According to r²SCAN (our DFT code, on a learned potential's structure, coarse mesh), a Σ3(112) grain boundary in W with H at interstitial site 1 and Si at the roomy substitutional site has an energy of segregation per defect of -0.31 eV and a grain boundary formation energy of -0.0200 J m-2.
At the PET-MAD (a learned potential) level, the Ru (10-14) grain boundary (structure 2) with O at interstitial site 2 shows an energy of segregation per defect of -1.89 eV and an excess free volume of 0.378 angstrom.
At the r2SCAN level, a (11-24) grain boundary in Ru with interstitial C at site 2 shows an energy of segregation per defect of -1.38 eV, a grain boundary formation energy of 1.26 J m-2, an excess free volume of 0.514 angstrom and a specific resistance of 0.591 fΩ m².
According to PET-MAD (a learned potential), a Σ5(310) boundary in Cu with O segregated interstitially at positions 1, 2 and 3 has an energy of segregation per defect of -1.08 eV, a grain boundary formation energy of -1.62 J m-2 and an excess free volume of 1.51 angstrom.
At the r2SCAN level, a (10-11) grain boundary in Ru with N in hole 2 and C in hole 3 shows an energy of segregation per defect of -0.68 eV, a grain boundary formation energy of -1.09 J m-2 and an excess free volume of 0.969 angstrom.
At the r2SCAN level, a Σ3(112) twin boundary in tungsten with hydrogen atoms occupying interstitial positions 1 and 3 shows an energy of segregation per defect of -0.48 eV, a grain boundary formation energy of -0.4 J m-2, an excess free volume of 0.352 angstrom and a specific resistance of 1.087 fΩ m².
At the r2SCAN level, a Σ13(320) grain boundary in rhodium with nitrogen replacing the host atom at the compressed site shows an energy of segregation per defect of 0.0600 eV, a grain boundary formation energy of 1.60 J m-2, an excess free volume of 0.713 angstrom and a specific resistance of 0.661 fΩ m².
According to r²SCAN (VASP, on a learned potential's structure, cutoff ev: 450, mesh ang: 32, semicore: True), a Σ5(310) GB in W with S substituted at the compressed site has an energy of segregation per defect of -3.20 eV and a grain boundary formation energy of -0.83 J m-2.
According to HSE06 (our DFT code, on a learned potential's structure, coarse mesh), a Σ11(113) grain boundary in Cu with S in hole 2 and O for its tight atom, in a 2-fold cell has an energy of segregation per defect of -0.35 eV and a grain boundary formation energy of -0.23 J m-2.
At the r2SCAN level, a Σ11(332) grain boundary in Mo with O in hole 2 shows an energy of segregation per defect of -2.44 eV and an excess free volume of 0.420 angstrom.
At the r2SCAN level, a (11-22) grain boundary in Ru with interstitial S at site 1 shows an energy of segregation per defect of -0.96 eV, a grain boundary formation energy of 0.14 J m-2, an excess free volume of 0.551 angstrom and a specific resistance of 0.649 fΩ m².
At the r²SCAN (VASP, on a learned potential's structure, cutoff ev: 450, grain ang: 13, mesh ang: 32, relaxed ang: 9) level, a Σ11(113) grain boundary in Cu with C at interstitial site 1 (3-fold supercell) shows an energy of segregation per defect of -0.8 eV.
According to r²SCAN (VASP, on a learned potential's structure, cutoff ev: 450, mesh ang: 32, semicore: True), a Σ9(114) molybdenum grain boundary with oxygen in interstice 1 and carbon in interstice 3 has an energy of segregation per defect of -1.93 eV and a grain boundary formation energy of -0.81 J m-2.
According to r2SCAN, the Σ5(310) boundary of Cu co-doped with C in interstitial site 1 and O in place of Cu at the spacious site, with the compressed atomic site left vacant has an energy of segregation per defect of -0.9 eV and an excess free volume of 1.40 angstrom.
According to r²SCAN (VASP, cutoff ev: 450, mesh ang: 32), a Σ27(115) grain boundary in Co with substitutional B at the tight site has an energy of segregation per defect of -1.76 eV.
At the r²SCAN (VASP, grain ang: 14, mesh ang: 42, relaxed ang: 9) level, the Co Σ11(113) GB with P substituted at its most open site shows an energy of segregation per defect of -0.19 eV.
At the r²SCAN (VASP, on a learned potential's structure, cutoff ev: 450, mesh ang: 32, semicore: True) level, the O-doped Rh Σ5(210) GB (interstitial site 1) shows an energy of segregation per defect of -1.47 eV.
At the r²SCAN (our DFT code, on a learned potential's structure, grain ang: 18, mesh ang: 44, relaxed ang: 12) level, a Σ = 13 (134) rhodium grain boundary with S inserted into interstice 3 shows an energy of segregation per defect of -2.67 eV.
According to PET-MAD (a learned potential, grain ang: 16, relaxed ang: 11), a Σ9(221) grain boundary in Mo with its roomy atom taken out has an energy of segregation per defect of -0.0946 eV, a grain boundary formation energy of 3.369 J m-2 and an excess free volume of 0.735 angstrom.
According to r²SCAN+rVV10 (our DFT code, mesh ang: 32), a Σ = 5 (100) twist boundary in cobalt with fluorine occupying interstice 3, nitrogen replacing the host atom at the most open site and boron replacing that at the most compressed site has an energy of segregation per defect of -1.31 eV.
According to r²SCAN (our DFT code, on a learned potential's structure, mesh ang: 32), the second configuration of the W Σ27(552) GB with substitutional F at the open site and substitutional H at the compressed site has an energy of segregation per defect of -0.71 eV.
At the PET-MAD (a learned potential, grain ang: 12, relaxed ang: 8) level, a Σ5(310) GB in copper (second configuration) containing interstitial carbon at site 2 and substitutional sulfur at the compressed site shows an energy of segregation per defect of -0.46 eV, a grain boundary formation energy of 0.56 J m-2 and an excess free volume of 1.25 angstrom.
According to LDA (Quantum ESPRESSO, on a learned potential's structure), a Σ9(114) iridium grain boundary with phosphorus in interstice 1 and hydrogen in interstice 3 has an energy of segregation per defect of -1.28 eV and a grain boundary formation energy of 0.63 J m-2.
According to r2SCAN, the S-doped Cu Σ5(210) GB (tight-site substitution, 2× cell) has an energy of segregation per defect of -1.10 eV, a grain boundary formation energy of 0.39 J m-2 and an excess free volume of 0.839 angstrom.